Ti4CoSn (space group No. 124), Cd substitutional on Sn (Cd_Sn), on 1 of 4 sublattice sites | r²SCAN | density of states within about 0.4 eV of the Fermi level 1.244 states/eV per atom
Sr4CaAl9 (space group No. 166), neutral Ca on the Sr site (Ca_Sr) (14-fold site), supercell of 28 atoms | r²SCAN | density of states within about 0.4 eV of the Fermi level 0.413 states/eV per atom
Cu, substitutional As dopant (As_Cu), on 1 of 27 sublattice sites | r²SCAN (remark: doubtful) | density of states within about 0.4 eV of the Fermi level 0.307 states/eV per atom
Y3Pd2 (space group No. 148), Hf substitutional on Y (Hf_Y) (10-fold site), on 1 of 18 sublattice sites | GGA-PBEsol | density of states within about 0.4 eV of the Fermi level 1.007 states/eV per atom